According to LAK on r²SCAN geometries, an In atom (neighbours O at 2.07, 2.12, 2.14 and 2.16 Å; nearest metal Zn at 2.96 Å; 2.42 Å from the defect) at an O vacancy (charge +1; the missing O was bonded to 1 In, 1 Ga and 2 Zn; nearest metals Ga at 1.7 Å, In at 2.4 Å, Zn at 2.4 Å, Zn at 2.9 Å and Zn at 3.4 Å) in a-InGaZnO4 obtained at a quenching rate of 270 K ps⁻¹ (remark: not checked against measurements; a learned potential made the glass; the structure isn't a minimum in HSE06; the isotropic part lacks core polarization; this form is never the stable one in HSE06) has an isotropic ¹¹⁵In HFCC of 234 MHz, a ¹¹⁵In hyperfine interaction along the principal axis of weakest coupling of 211 MHz, a principal value of A(¹¹⁵In) with the second-largest magnitude of 213 MHz and a ¹¹⁵In HFCC (largest-magnitude principal component) of 277 MHz.
According to hybrid DFT (HSE06), an O vacancy complexed with As incorporated on the Ge sublattice in argutite (germanium dioxide) (most stable configuration of each charge state) (remark: not checked against measurements) has a change in defect formation energy at -1.5% volumetric strain under hydrostatic deformation, charge state -1, Fermi level at the VBM of 153 meV, a change in defect formation energy at +1.5% volumetric strain under hydrostatic deformation, charge state -1, Fermi level at the VBM of -158 meV, a change in defect formation energy at -2% biaxial strain in the (001) plane for charge state -1, with the Fermi level at the VBM of 301 meV, a change in defect formation energy at +2% biaxial strain in the (001) plane for charge state -1, with the Fermi level at the VBM of -271 meV, a strain-induced shift in formation energy for charge state q = -1 with EF at the valence band maximum, uniaxial stress along [100], ε = -1% of 44 meV and a strain-induced shift in formation energy for charge state q = -1 with EF at the valence band maximum, uniaxial stress along [100], ε = +1% of -36 meV.
At the r²SCAN+rVV10 level, HfCl4 adsorbed on W(110)-(2×1)-O with 0.5 ML O in threefold hollows (molecularly adsorbed at 0.88 per nm²) (remark: not checked against measurements; partly dissociated, with a bond stretched by over 18%; at best metastable, as a reacted form is lower in r2SCAN+rVV10) shows an E_ads (negative for stable adsorption) of -2.18 eV.
At the r²SCAN + transition-state theory with a kT/h prefactor level, Si dangling-bond defect of the Si_2O≡Si type near the interface of SiO2 on Si(001) (1.2 Å into the Si from interface 1, total charge 0, reaction: Si-H + HF → Si-F + H2) (remark: one path at one site in one model; the reactants have a lower arrangement; not checked against measurements) shows a decadic logarithm of the forward rate constant in 1/s, corrected for zero-point energy, at 125 °C of 1.6 and a decadic logarithm of the forward rate constant in 1/s, corrected for zero-point energy, at 400 °C of 6.5.
At the ωB97M-V/SMD//B3LYP-D4 level, the third transition state in the aqueous cleavage of the Si-Si bond of Si(SiH3)2(OH)-SiH3 (a cluster model of silicon) by HF2⁻ (4 further explicit waters, etchant at 1 mol/L, associative path; at this point: 2 H transfers) shows an IAO charge on the central Si atom of 1.10 e and an IAO charge on the leaving Si of -0.08 e.
According to transition-state theory on rev-vdW-DF2//r²SCAN+rVV10, the etch step Cl2(g) → Cl (on the site's neighbour Ge and the site's own Ge) + Cl (on the site's own Ge), with the surface's Ge-Ge parted (the first reaction of Cl2 near the Ge-Si back bond of (*Ge)(*Si)GeCl2; once the site has reacted with 1 Cl2) on Si0.5Ge0.5(100)-(2×1), with one Cl on each dimer atom (at a site with one Ge that starts bonded to Cl at 2.18, Cl at 2.27, Si at 2.44 and Ge at 2.52 Å, 1.22 nm² cell) (remark: r2SCAN+rVV10 missed its lab check on barriers; another bond may react more easily; includes the strain of a crowded layer; one random arrangement of the alloy) has a log10 of the reaction rate per free site in s⁻¹ from the gas phase at 1 Torr and 25 °C of -2.7, a log10 of the reaction rate per free site in s⁻¹ from the gas phase at 1 Torr and 250 °C of -0.6, a log10 of the reaction rate per free site in s⁻¹ from the gas phase at 1 Torr and 600 °C of 0.7, a log₁₀[k(25 °C)/s⁻¹] for reaction from the adsorbed complex of 3.8 and a log₁₀[k(250 °C)/s⁻¹] for reaction from the adsorbed complex of 7.2.
According to r²SCAN on r²SCAN+rVV10 geometries, a surface Si atom (bonded to 4 Ti and 2 Si, and to Si of the adsorbate; level with the adsorbate-free surface's top heavy atom) beside reacted Si2H6 (split into 2 × SiH3 (on Si and Ti)) on TiSi2(001) (Strukturbericht C54, clean surface) (adsorbate coverage of 0.64 per nm²) (remark: the thin slab distorts; the surface is metastable, as it has a lower form; other products may be lower) has a Q_Bader of Si (ground state) of -0.47 e and a QTAIM charge of Si in the presence of the core hole, including the hole's charge of -1.27 e.
According to optB88-vdW on rev-vdW-DF2 geometries, an ordered monolayer of the sulfonic acid C18H38O3S (R-SO3H → RSO3* + ½ H2, R = octadecyl) on adsorbate-free Mo(110) surface (1-molecule cell, 4.77 molecules/nm²) (remark: this kind of calculation missed its lab check; such changes were mostly too negative; noisy by about 0.05 eV) has a ΔΦ of -3.04 eV.
At the optB88-vdW//rev-vdW-DF2 level, Ir(cyclo[C(CH2)CHCHCHCH]) adsorbed on Ir(111) (remark: the same calculation in rev-vdW-DF2 missed its lab check) shows an energy of formation from Ir(s), CH4(g) and H2(g) of 5.85 eV.
At the HSE06 ΔSCF on r²SCAN+rVV10 geometries level, a surface O atom (bonded to H and 2 Al; donating an H bond to O; 2.5 Å below the adsorbate-free surface's top heavy atom) beside intact adsorbed TiF4 on amorphous Al2O3 surface with OH at an areal density of 7.2 nm⁻² (adsorbate coverage of 0.90 per nm²) (remark: its lab check passed, but had no case like this; one small patch, and a learned potential made the glass; the surface is metastable, as it has a lower form; partly dissociated, with a bond stretched by over 18%; a bond of the surface opens) shows an O 1s core-level binding energy (CLBE, from the surface's pre-adsorption vacuum level, aligned to one measured peak) of 538.12 eV and a ΔEB(O 1s) relative to the substrate line of 2.13 eV.
At the LAK ΔSCF on r²SCAN geometries level, an O atom (neighbours Ga at 1.89 Å (which has 3 O), Zn at 1.98 Å (4 O), Zn at 2.06 Å (5 O), Zn at 2.08 Å (5 O); 2.72 Å from the defect) at an O vacancy (charge 0; the missing O was bonded to 3 Ga; nearest metals Ga at 1.4 Å, Ga at 1.6 Å, Ga at 3.3 Å, Zn at 3.3 Å and Zn at 3.3 Å) in amorphous InGaZnO_x (In/Ga/Zn molar ratio 1/3/2) (remark: not checked against measurements; a learned potential made the glass) shows an oxygen 1s core-level binding energy minus its mean value in the film without defects of -0.49 eV.
At the PBE0-D3(BJ) on r²SCAN+rVV10 geometries level, one NH3 molecule in low-density amorphous SiO2 (in the ring of 9 Si and 9 O forming one cell's limiting constriction, whose centre lies 2.8 Å from the nearest atom of the undistorted network, shortest contact 2.33 Å for H···O) (remark: not checked against measurements; the glass is a bond-switching model; one of the path's saddles is unconfirmed, so the barrier may be too low; a lower path may be missing; the top is approximate, as no saddle converged) shows a percolation barrier for permeation through the glass, measured from the free gas of -0.20 eV and an activation energy for diffusion, from the most stable site to the top of the easiest path through the glass of 0.51 eV.
According to DFT (r2SCAN), diffusion of the C_O-V_O complex in o-hafnium oxide [Pca2_1] (path: the lowest for long-range travel along one line, charge 0) (remark: not checked against measurements) has an E_mig of 1.50 eV.
According to B2GP-PLYP-D3(BJ)//ωB97X-D3(BJ), the gas-phase dissociative ionization e⁻ + Nb(NtBu)Cl3 → NbCl3 + NtBu⁺ (rearranged) + 2 e⁻ (remark: not checked against measurements; the double hybrid and the other functionals disagree) has a 0 K thermochemical limit for the reaction of 12.14 eV.
According to ωB97M-V//ωB97X-D3(BJ), gaseous CHF2CF2CHF (remark: not checked against measurements) has an ionization energy (adiabatic) of 9.10 eV.
At the r²SCAN-D4/SMD//B3LYP-D4 level, Si–O bond scission in Si(CH3)(OH)2-OSiH3, a molecular model of low-k organosilicate glass, via acidic hydrolysis with H3O⁺ in water (microsolvated by 3 extra waters, 1 mol/L etchant, associative route) (remark: this method missed its lab check; probably too high, as the hydronium must stay beside the bond) shows a G_rel of the reactant complex (RC) at 25 °C, with the infinitely separated reactants set to zero of 24.7 kJ mol⁻¹, a first transition-state Gibbs energy referenced to infinitely separated reactants (silicon–oxygen bond formation and 2 hydrogen transfers, 25 °C) of 83.9 kJ mol⁻¹, a Gibbs energy of the addition intermediate at 25 °C measured from the isolated reactants of 85.2 kJ mol⁻¹, a relative Gibbs energy of TS2 (Si-O cleavage and H transfer, 25 °C, separated reactants = 0) of 82.8 kJ mol⁻¹ and a Gibbs free energy of the product complex relative to the separated reactants at 25 °C of 36.6 kJ mol⁻¹.
At the collision-limit rate theory on PW6B95-D3(BJ)//ωB97X-D3(BJ) level, the gas-phase formation of HfHCl3 and Al(CH3)2Cl from HfCl4 and AlH(CH3)2 via ligand exchange (remark: not checked against measurements; no saddle was found, and the real rate may be far lower) shows a decadic logarithm of an upper limit on the reaction rate constant in cm³ per molecule per second at 100 °C in the high-pressure limit of -12.7, a decadic logarithm of an upper limit on the reaction rate constant in cm³ per molecule per second at 200 °C in the high-pressure limit of -11.8, a decadic logarithm of an upper limit on the reaction rate constant in cm³ per molecule per second at 300 °C in the high-pressure limit of -11.2 and a decadic logarithm of an upper limit on the reaction rate constant in cm³ per molecule per second at 400 °C in the high-pressure limit of -10.8.
At the DFT (PBEsol) level, wurtzite Al0.75Sc0.25N with substitutional Ti (8.33% of cations) and substitutional C (8.33% of anions) (0 GPa, Al32Sc12Ti4C4N44 quasirandom supercell, single configuration, one polar domain) (remark: not checked against measurements) shows a piezoelectric coefficient e33 of 2.81 C/m2, a piezoelectric coefficient e31 of -0.75 C/m2, a piezoelectric coefficient e15 of -0.21 C/m2 and a clamped-film piezoelectric coefficient e31,f of -2.66 C/m2.
According to PBE0-D3(BJ), gaseous Sn(CF3)Cl3 has a central-atom-to-ligand Sn-C distance of 2.210 Å, a central-atom-to-ligand Sn-Cl distance of 2.296 Å, an intrinsic atomic orbital charge on the central Sn of 1.22 e and a q_Bader(Sn), central atom of 1.95 e.
According to transition-state theory on rev-vdW-DF2//r²SCAN+rVV10, the reaction SiH2Cl2(g) → SiHCl2* + H* (dissociative adsorption) at the two atoms of one dimer (bare Si and bare Si) on clean Si0.75Ge0.25(001)-2×1, strained to the lattice of Si (−1.0%) (2.36 nm² cell) (remark: r2SCAN+rVV10 missed its lab check on barriers; one random arrangement of the alloy) has a log10 of the reaction rate per free site in s⁻¹ from the gas at 1 Torr and 400 °C of 1.1, a log10 of the reaction rate per free site in s⁻¹ from the gas at 1 Torr and 600 °C of 1.3, a log10 of the reaction rate per free site in s⁻¹ from the gas at 1 Torr and 800 °C of 1.4, a log10 of the reaction rate per free site in s⁻¹ from the gas at 1 Torr and 1000 °C of 1.5, a lg(k/s⁻¹), adsorbed state → TS, at 400 °C of 9.6 and a lg(k/s⁻¹), adsorbed state → TS, at 600 °C of 10.2.
At the r²SCAN with HSE06 band edges level, C on N's site in α-Si3N4 [P31c] (on the 2a site with 3 Si neighbours at a mean 1.73 Å) (remark: the host's gap may be too narrow; this method missed its lab check) shows a transition level ε(1+/0) measured from the VBM of 1.29 eV, a transition level ε(1+/0) measured down from the CBM of 4.84 eV, a transition level ε(0/1-) measured from the VBM of 2.74 eV and a transition level ε(0/1-) measured down from the CBM of 3.39 eV.
At the ωB97M-V//r²SCAN+rVV10 level, the reaction [C4H9S]* + MoO2Cl2 → Cl* + [C4H9S]MoO2Cl at a full inhibitor layer of butanethiol (bound by BuSH + OH* → C4H9S* + H2O; 3.1 per nm²) on a-Ta2O5 slab with 4.7 surface OH per nm² (A = 1.27 nm² per cell) (remark: not checked against measurements; one patch of a glass that a learned potential made; the slab has a lower form) shows a reaction energy with the products still adsorbed, referenced to the separated reactants of -1.13 eV and a reaction energy including product desorption, relative to the separated reactants of 0.08 eV.
At the DFT-LDA level, wurtzite Al0.75Sc0.25N with Ga on 16.7% of the cation sites ((0001) film at +2% biaxial strain, one quasi-random Al28Sc12Ga8N48 cell) (remark: not checked against measurements) shows a lattice constant a of 3.271 Å and a lattice constant c of 4.886 Å.
According to r²SCAN ΔSCF on r²SCAN+rVV10 geometries, an In atom (in C2H6In; bonded to 2 C, and to 2 Ni and 2 Al of the surface) of reacted InMe3 (split into C2H6In (on Al and Ni) and CH3 (on Al and Ni)) on clean (110)-oriented NiAl surface (adsorbate coverage of 1.08 per nm²) (remark: not checked against measurements; other products may be lower) has a core-level In 3d5/2 binding-energy shift (relative to In bonded to 3 C in gaseous InMe3, after adding the adsorbate-free surface's work function) of -2.03 eV, an initial-state part of the In 3d5/2 shift (relative to In bonded to 3 C in gaseous InMe3, after adding the adsorbate-free surface's work function) of 0.86 eV and a final-state (screening) part of the In 3d5/2 shift (relative to In bonded to 3 C in gaseous InMe3, after adding the adsorbate-free surface's work function) of -2.89 eV.
According to ωB97M-V//ωB97X-D3(BJ), gaseous SiCp (name: (cyclopentadienyl)silicon) (remark: not checked against measurements) has a vertical IE of 5.77 eV and an ionization energy (adiabatic) of 4.77 eV.
At the rev-vdW-DF2 level, the elementary step Mo(NH2)(HF)F3* → Mo(NH2)F3* + HF* on the Mo/N termination of β-Mo2N(001) (remark: this method puts whole depositions too far uphill) shows a reaction energy relative to isolated adsorbed species, without coadsorbate interactions of -0.09 eV.
According to DFT (PBEsol), SrTiO3 in its perovskite form ((001) film clamped to the lattice of SrVO3, space group I4cm, pseudocubic axes a ≤ b, single domain at 0 K and fixed strain) (remark: the same calculation in r2SCAN+rVV10 missed its lab check; the cell is polar, so this may be a frozen ferroelectric's response; omits the quantum motion that keeps real SrTiO3 non-polar) has an effective dielectric constant perpendicular to the film plane over a ±1 MV/cm field range of 54.8, a through-thickness polarization induced by a 1 MV/cm field (polarity with the weaker response) of 4.02 μC/cm² and a stored energy density at an out-of-plane field of 1 MV/cm in the stiffer direction of 1.94 J/cm³.
At the r²SCAN+rVV10 level, the reaction NiCl* + F* + SiCl4(g) → NiCl2* + SiFCl3(g) at a top Ni atom (originally bonded to 5 F) on NiF2(110) (surface area of 1.20 nm² per cell) (remark: not checked against measurements; a state may be metastable) shows a reaction energy of ligand uptake of -0.60 eV.
According to r²SCAN+rVV10, cation-anion co-doped m-HfO2 (P21/c), Sc on 3.12% of cation sites, F on 1.56% of anion sites (zero stress, one Hf31ScO63F special quasirandom structure (SQS)) (remark: not checked against measurements) has a smallest pseudocubic lattice constant of 5.093 Å, an intermediate pseudocubic lattice parameter of 5.180 Å and a longest pseudocubic axis of 5.264 Å.
At the r²SCAN+rVV10 level, layered hexagonal (held flat) AlN with Y on 8.33% of the cation sites (stress-free, one quasi-random Al44Y4N48 cell) (remark: not checked against measurements) shows an energy relative to the wurtzite phase of 216.4 meV per formula unit.
According to hybrid DFT (HSE06), a Ga vacancy near the interface of Al2O3 on GaN(0001) (4.2-Å depth in GaN relative to interface 2, (000-1) (N-polar) GaN face adjoining Al2O3, bonded to 4 N atoms) (remark: one site in one model; a broken-symmetry spin state) has a net spin moment of the cell at charge +1 of 0.00 μB, a shortest distance between N atoms on opposite sides of the vacancy, charge state +1 of 3.55 Å and a Hirshfeld spin moment of the N atom carrying the most spin, charge state +1 of 0.76 μB.
According to r²SCAN-D4/SMD//B3LYP-D4, the aqueous cleavage of the Si-O bond of SiH3-OSiH3 (a cluster model of hydrogen silsesquioxane) by water (helped by H3PO4) (extra explicit H2O: 3, etchant: 1 mol/L, pathway: direct, no adduct) (remark: this method missed its lab check; the change with temperature is unreliable) has a log10 of the per-bond transition state theory rate in s⁻¹ at 80 °C in 1 M etchant of 1.0 and a log10 of the per-bond transition state theory rate in s⁻¹ at 160 °C in 1 M etchant of 1.6.